{"formula": "a-InGaZnO₄ (low density, 4.75 g/cc)", "case": "Ga atom (neighbours O at 1.81, 1.87, 1.90 and 1.93 Å; nearest metal Zn at 2.94 Å; 3.75 Å from the defect) at an O vacancy (charge +2; the missing O was bonded to 1 In and 2 Ga; nearest metals In at 2.0 Å, Ga at 2.7 Å, Ga at 3.0 Å, Ga at 3.2 Å and Ga at 3.7 Å)", "xc": "LAK ΔSCF on r2SCAN geometries", "remark": "not checked against measurements; a learned potential made the glass; includes a lasting rearrangement of the glass; without the cell's charged background, about 0.2 eV higher per unit of positive charge", "ΔBE(Ga 2p) relative to the Ga mean in the defect-free film [eV]": 0.04}
{"formula": "amorphous Ga2O3", "case": "Ga atom (neighbours O at 1.79, 1.85, 1.94 and 2.07 Å; nearest metal Ga at 3.01 Å; 2.43 Å from the defect) at an O vacancy (charge +2; the missing O was bonded to 3 Ga; nearest metals Ga at 2.4 Å, Ga at 2.5 Å, Ga at 2.6 Å, Ga at 3.5 Å and Ga at 3.5 Å)", "xc": "LAK ΔSCF on r2SCAN geometries", "remark": "not checked against measurements; a learned potential made the glass; includes a lasting rearrangement of the glass; without the cell's charged background, about 0.2 eV higher per unit of positive charge", "ΔBE(Ga 2p) relative to the Ga mean in the defect-free film [eV]": 1.12}